orthorhombic YCo2Cu3 (space group Pmma, #51), (0 0 1) facet by r2SCAN meta-GGA => WF 3.95 eV
monoclinic W3Ge2 (space group P21/m, #11), spin polarization neglected by r2SCAN meta-GGA => ρ 12.53 g/cc, cohesive energy (E_coh) 6.17 eV atom⁻¹, density of states at the Fermi level 0.328 per eV per atom